Simulation summary

Compound & System & Functional & Remark & ¹⁷⁷Hf principal hyperfine coupling constant (smallest in magnitude) [MHz] & Intermediate-magnitude principal value of the ¹⁷⁷Hf hyperfine tensor [MHz] & Principal component of A(¹⁷⁷Hf) with the largest absolute value [MHz] \\
\hline
ferroelectric orthorhombic HfO$_{2}$ & defect pair of a substitutional C impurity at the O site and a substitutional F impurity at the O site, charge 0, spin 1/2, on the O site with 3 Hf at a mean 2.10 Å and the O site with 4 Hf at a mean 2.18 Å, about C1 symmetry, nucleus: Hf with 6 O at 2.04 to 2.29 Å and 1 C at 2.23 Å, 2.23 Å from the atom with the most spin & HSE06 & this charge is never the stable one; the electron may be partly the host's own; the isotropic part lacks core polarization & 42.7 & 45.5 & 64.0 \\